Simulation summary

Crystal  Space group  System  Method  E_f [eV]
ZrReSe4  #2  neutral Se interstitial (Se_{i}), 36-atom host supercell, chemical potentials taken from the elemental phases  r²SCAN+D3(BJ)  1.6